First-principles data

HfTiZnGa [I-4m2] by r2SCAN meta-GGA => mean Bader charge on hafnium atoms 0.98 e, mean Bader charge on titanium atoms 0.99 e, mean Bader charge on zinc atoms -0.87 e, mean Bader charge on gallium atoms -1.10 e